formula; symmetry; system; functional; remark; result
gas-phase reaction SiH₂(N(CH₃)₂)(OCH₃) + CH₃OH → SiH(N(CH₃)₂)(OCH₃)₂ + H₂; -; -; PW6B95-D3(BJ)//ωB97X-D3(BJ); the same calculation in ωB97M-V missed its lab check on activation energies; activation enthalpy ΔH‡ at 298 K for the singlet pathway from isolated reactants 99.6 kJ mol⁻¹
TaN; P6̄2m; vacancy-mediated Rh diffusion, Ta-site species + V_Ta pair, chemical-potential range cut off by elemental precipitation or spontaneous vacancies, stability against other compounds not imposed; RPBE on r2SCAN geometries; "the same calculation in r2SCAN missed its lab check; may not be converged with the cell's size; diffusion in real samples may be far faster"; "diffusion activation energy at the equilibrium vacancy concentration under Ta-rich conditions 5.34 eV; diffusion activation energy at the equilibrium vacancy concentration under N-rich conditions 3.38 eV"
unsupported 6-cation-layer Hf₀.₅Zr₀.₅O₂ (101) slab cleaved from the tetragonal P42/nmc phase; -; indexed on a 3.6 × 3.6 × 5.2 Å cell, Hf and Zr in alternate planes, with 2 H2O taken up on each face, doped with 2 N for O and 1 O vacancy per 45 Å² cell, dopants in the second cation layer at the face with the higher vacuum level before doping; LDA on r2SCAN+rVV10 geometries; "not checked against measurements; includes a lasting rearrangement of the host; sensitive to the arrangement of H"; ΔE_vac(doped) − ΔE_vac(undoped), both taken as the originally higher-E_vac face minus the originally lower one -0.98 eV
AlAs; F4̄3m; O substituting for As at the As core of a 90° Shockley partial, Burgers vector 1/6⟨112⟩, line along ⟨110⟩, glide plane (111), core structure: glide set, with the double-period reconstruction, one defect per 16.1 Å of line; r2SCAN; "this method missed its lab check in Si; includes the potential of a charged line, which depends on the cell"; "binding energy to the dislocation (positive = attractive) for a mid-gap Fermi level, charge state -1 at the core and +1 in the bulk 2.68 eV; defect–dislocation binding energy for q = -1, positive for attraction 3.30 eV"
Tm-doped monoclinic HfO₂ (P21/c) with Tm on 6.25% of cation sites and charge-compensating vacancies on 1.56% of O sites; -; zero stress, one Hf₃₀Tm₂O₆₃ special quasirandom structure (SQS); PBEsol; not checked against measurements; one third of the trace of the optical dielectric tensor 4.89
reaction [TiO(H₂O)₅]²⁺ + C₁₀H₁₆N₂O₈ ⇌ [Ti(C₁₀H₁₄N₂O₈)(H₂O)₂]²⁺ + 4 H₂O in aqueous solution; -; ligand, in any protonation state: ethylenediaminetetraacetate; PBE0-D3(BJ)/SMD//B3LYP-D4 with 12 explicit outer waters; "not checked against measurements, and ωB97M-V/SMD's mean absolute error on binding constants is 2.5 log units; a species often fell apart among outer waters"; base-10 logarithm of the equilibrium constant at 25 °C 6.1
amorphous gallium-zinc oxide (1:2 Ga:Zn); -; O atom (bonded to 2 Ga and 2 Zn at 1.88 to 2.11 Å), no defects, quench #4; LAK on r2SCAN geometries; "such values missed their lab check; a learned potential made the glass"; nuclear quadrupole coupling constant C_Q of ¹⁷O -3.15 MHz
reaction Co(tmeda)Cl2* → Co(CH3N(CH2)CH2CH2N(CH3)CH3)Cl2* + H* on Co/Si-terminated CoSi2(110); -; tmeda: tetramethylethylenediamine; harmonic transition-state theory on optB88-vdW//rev-vdW-DF2; the same calculation in rev-vdW-DF2 missed its lab check on barriers; "200 °C forward rate constant, log10(k/s⁻¹) 0.0; 300 °C forward rate constant, log10(k/s⁻¹) 2.2; 400 °C forward rate constant, log10(k/s⁻¹) 3.7; log10 of the reverse reaction rate per site in s⁻¹ at unit coverages and 300 °C -1.4; log10 of the reactive uptake coefficient per gas-surface collision at T = 300 °C 0.0"
pristine rutile GeO₂(110) after adsorption of 2.8 HBr/nm²; -; 1.07 nm² supercell; rev-vdW-DF2//r2SCAN+rVV10; sensitive to the slab's thickness; ΔE_vac vs. the unmodified surface (referenced to the potential deep in the slab) -0.32 eV
α-cristobalite SiO₂(101) at a single-silanol coverage of 4.9 groups/nm²; -; "etch step (*O)3SiF + HF(g) → (*O)2SiF2 + *OH (HF breaking the Si-O back bond; biaxially strained by +4%), cell area 1.76 nm²"; transition-state theory on r2SCAN+rVV10; "this method missed its lab check on barriers; a higher saddle may lie on the way"; "log10(r/s⁻¹) for barrier crossing per vacant site from the gas at 1 Torr and 250 °C -4.9; log10(r/s⁻¹) for barrier crossing per vacant site from the gas at 1 Torr and 600 °C -1.9; log10 of the rate constant in s⁻¹ for passage from the adsorbed state through the TS at 25 °C -13.0; log10 of the rate constant in s⁻¹ for passage from the adsorbed state through the TS at 250 °C -2.0; log10 of the rate constant in s⁻¹ for passage from the adsorbed state through the TS at 600 °C 3.8"
amorphous indium gallium zinc oxide with an atomic ratio of In:Ga:Zn = 5:1:3; -; Zn atom (bonded to 4 O at 1.95 to 2.10 Å), no defects, quench #6; LAK on r2SCAN geometries; "such values missed their lab check; a learned potential made the glass"; QCC C_Q for Zn-67 18.8 MHz
a-In₂O₃; -; "O atom (bonded to 4 In; 2.56 Å from the defect) at an O vacancy with one H 2.8 Å away (charge -1; as H on metal; the missing O was bonded to 4 In; the metals nearest to the vacant site are In at 1.8 Å, In at 2.1 Å, In at 2.1 Å, In at 2.6 Å and In at 3.7 Å)"; r2SCAN; "not checked against measurements; a learned potential made the glass; it may ionize in a larger cell; metals trap two of the electrons, and in HSE06 such forms are almost never as stable as charge +1; without the cell's charged background, about 0.2 eV higher per unit of positive charge; with the core hole its sign may differ"; "ΔE_B(O 1s, initial state) with respect to the pristine-film O average -0.12 eV; defect-induced initial-state shift in the O 1s binding energy of the same atom -0.20 eV"